Computed values

Zr5Se4 [I4/m]
functional: PET-MAD-S 1.6 (machine-learned potential)
remark: without LO-TO splitting
top optical phonon: 223 cm-1

tetragonal EuFe$_{2}$Si$_{2}$ [I4/mmm]
functional: r2SCAN
density of states within about 0.2 eV of the Fermi level: 0.879 states/eV per atom
spin polarisation near the Fermi level: 17.06 %
largest spin moment on one atom: 6.324 μB

stannite CZTSe, $\mathrm{Pd_{Sn}}$, site fraction 1/4
functional: PET-OMat-S (machine-learned potential)
substitution energy: 1.31 eV

orthorhombic Fe$_{2}$Co$_{5}$Si [Pbam], (1 0 0) surface, slab thickness = 12.0 Å
functional: PBEsol
net moment: 1.41 μB/atom

monoclinic MnBSi [P2$_{1}$/m], (0 1 0) surface, slab thickness = 4.3 Å
functional: MACE-MPA-0 (machine-learned potential)
surface energy: 1.72 J/m2

trigonal TlCoBiCl$_{6}$ [P312]
functional: r2SCAN
remark: doubtful
hole mass (harmonic mean over directions): 3.120 m_e

tetragonal Ba$_{3}$Mg$_{2}$Zn [P4/mmm]
functional: mBEEF
density of states within about 0.4 eV of the Fermi level: 0.899 states/eV per atom

monoclinic Ti$_{3}$SiO$_{8}$ [Pm], neutral $\mathrm{Si_{i}}$, 24-atom supercell
functional: GW (G₀W₀@PBEsol)
calculated widest gap near the Fermi level: 2.185 eV
calculated gap between filled and empty levels: 1.845 eV

tetragonal TaMoN [P4/nmm], (1 1 0) surface, slab thickness = 4.3 Å
functional: HSE12s
remark: doubtful: it includes the strain energy of another functional's geometry
surface energy: 2.58 J/m2

hexagonal CaAuAs [P6$_{3}$mc], neutral $\mathrm{Vac_{Ca}}$, relative to the pure elements, supercell of 24 atoms
functional: SCAN+rVV10
remark: doubtful
defect formation energy: 3.78 eV

tetragonal Sc$_{4}$Ru$_{3}$Si [P4/mmm], (1 1 0) surface, slab thickness = 6.9 Å
functional: HSE06
density of states within about 0.2 eV of the Fermi level: 0.549 states/eV per atom

trigonal Hf$_{2}$TiV$_{2}$S$_{10}$ [P$\bar{3}$m1], $\mathrm{Bi_{V}}$, site fraction 1/6
functional: GAM
remark: doubtful: the cells may differ in a second way, such as a distortion that only some of them made, so their differences needn't come from the stated change
density of states within about 0.4 eV of the Fermi level: 0.329 states/eV per atom
spin polarisation near the Fermi level: 69.99 %
largest spin moment on one atom: 1.590 μB